Computed values

crystal	case	functional	remark	activation energy from the adsorbed state [eV]	transition-state energy relative to the separated reactants [eV]	ΔE‡_rev [eV]	overall reaction barrier, taken as the greatest climb from any state to one after it [eV]
(101) face of low cristobalite (SiO2) bearing 4.9 Cl atoms per nm²	etch step (*O)2SiCl2 + HF(g) → (*O)SiCl2F + *OH (HF breaking the Si-O back bond; once the site has reacted with 1 HCl), 1.63 nm² surface cell	RPBE//r2SCAN+rVV10	r2SCAN+rVV10 missed its lab check on barriers	1.37	1.54	0.89	1.54